DFT results

Calculations on the C15b YMgNi$_{4}$(100) surface (outermost layer a half-occupied layer of Y, subsurface 2 Ni) with DFT-r2SCAN yield a work function of 3.2 eV.
Calculations on the Bi2Te3-type indium sesquitelluride(11-26) surface [R-3m] (outermost layer Te, subsurface In and Te) with r²SCAN+rVV10 yield a work function of 5.2 eV.
Calculations on the Ti$_{2}$CrRh(001) surface [P4/mmm] (outermost layer a half-occupied layer of Rh, subsurface Ti) with DFT-r2SCAN yield a work function of 3.9 eV.
Calculations on the ScRh$_{2}$Al(111) surface [Fm-3m] (outermost layer Rh, subsurface Al) with DFT-r2SCAN yield a work function of 4.7 eV.
With DFT-r2SCAN, we obtain for the Ba$_{2}$MnIr$_{3}$O$_{12}$(10-11) surface [R-3m] (outermost layer O, subsurface 2 O) a work function of 5.5 eV.
With DFT-r2SCAN, we obtain for the L10 VIr(001) surface (outermost layer Ir, subsurface V) a work function of 4.7 eV.
Calculations on the (001) surface of Sr2Pt2In [C2/c] (ending in Sr over 2 Pt) with DFT-r2SCAN yield a work function of 2.2 eV.
Calculations on the hexagonal Al$_{4}$SiC$_{4}$(10-10) surface (outermost layer Al$_{3}$C$_{2}$, subsurface Al$_{2}$Si$_{2}$C$_{4}$) with DFT-r2SCAN yield a work function of 3.9 eV.
Calculations on the eta-Zr$_{4}$Pd$_{2}$O(100) surface (outermost layer Zr, subsurface 2 Pd) with DFT-r2SCAN yield a work function of 3.5 eV.
Calculations on the Fe$_{3}$Co(001) surface [I4/mmm] (outermost layer 2 Fe, subsurface FeCo) with DFT-r2SCAN yield a work function of 3.7 eV.
With DFT-r2SCAN, we obtain for the LaIrGe(001) surface [I4$_{1}$md] (outermost layer a half-occupied layer of La, subsurface Ge) a work function of 2.9 eV.
With DFT-r2SCAN, we obtain for the TiTaGe$_{2}$Sb$_{2}$(101) surface [P4mm] (outermost layer Sb, subsurface Ge) a work function of 4.7 eV.
With r²SCAN+rVV10, we obtain for the (0001) surface of In2Bi [P63/mmc] (ending in half a plane of In over InBi) a work function of 4.1 eV.
Calculations on the RuSbAs(011) surface [Pmn2$_{1}$] (outermost layer Sb, subsurface Sb and Ru) with DFT-r2SCAN yield a work function of 4.2 eV.
Calculations on the (001) surface of Sr2Nb5O9 [P4/mmm] (ending in Sr over O) with DFT-r2SCAN yield a work function of 1.4 eV.
Calculations on the Ni$_{2}$TiSn(111) surface [Fm-3m] (outermost layer Ni, subsurface Sn) with DFT-r2SCAN yield a work function of 4.0 eV.
With DFT-r2SCAN, we obtain for the L10 iron palladium(001) surface (outermost layer Fe, subsurface Pd) a work function of 4.4 eV.
Calculations on the NbCoSi(210) surface [Pnma] (outermost layer Si, subsurface Nb) with DFT-r2SCAN yield a work function of 4.6 eV.
With DFT-r2SCAN, we obtain for the NiAs-type platinum monobismuthide(0001) surface (outermost layer a half-occupied layer of Bi, subsurface Pt) a work function of 4.5 eV.
With DFT-r2SCAN, we obtain for the α-Sr$_{2}$GeN$_{2}$(110) surface (outermost layer Ge, subsurface Sr) a work function of 2.7 eV.
Calculations on the Cu$_{7}$Ag(110) surface [Fm-3m] (outermost layer 4 Cu, subsurface Cu$_{3}$Ag) with DFT-r2SCAN yield a work function of 4.4 eV.
With DFT-r2SCAN, we obtain for the Ti$_{7}$VN$_{8}$(111) surface [Fm-3m] (outermost layer a half-occupied layer of Ti, subsurface 4 N) a work function of 3.8 eV.
Calculations on the HoPdIn(10-10) surface [P-62m] (outermost layer a half-occupied layer of HoPdIn, subsurface In) with DFT-r2SCAN yield a work function of 3.9 eV.
With DFT-r2SCAN, we obtain for the (100) surface of ScTiRu2 [Fm-3m] (ending in half a plane of Ru over ScTi) a work function of 3.8 eV.
With DFT-r2SCAN, we obtain for the 3R-silver nickel oxide(10-11) surface [R-3m] (outermost layer a half-occupied layer of O, subsurface Ag) a work function of 5.5 eV.
Calculations on the Y$_{2}$Pt$_{2}$In(201) surface [P4/mbm] (outermost layer Pt, subsurface Y) with DFT-r2SCAN yield a work function of 3.6 eV.
Calculations on the Sc$_{4}$HfAg$_{3}$(101) surface [P4/mmm] (outermost layer a half-occupied layer of Ag, subsurface Sc and Ag) with DFT-r2SCAN yield a work function of 3.6 eV.
With DFT-r2SCAN, we obtain for the (0001) surface of Ti5Si3C [P63/mcm] (ending in Ti3Si3 over Ti2C) a work function of 4.4 eV.
Calculations on the Sc$_{3}$ZrCu$_{4}$(001) surface [P4/mmm] (outermost layer Sc, subsurface Cu, Sc, Cu and Zr) with DFT-r2SCAN yield a work function of 3.4 eV.
With DFT-r2SCAN, we obtain for the (10-11) surface of BaGdO2 [R-3m] (ending in half a plane of Gd over O) a work function of 2.6 eV.
Calculations on the (010) surface of In3Se2 [Fdd2] (ending in half a plane of In over Se) with r²SCAN+rVV10 yield a work function of 4.6 eV.
Calculations on the CsCl-type CaPd(100) surface [Pm-3m] (outermost layer a half-occupied layer of Ca, subsurface Pd) with DFT-r2SCAN yield a work function of 2.3 eV.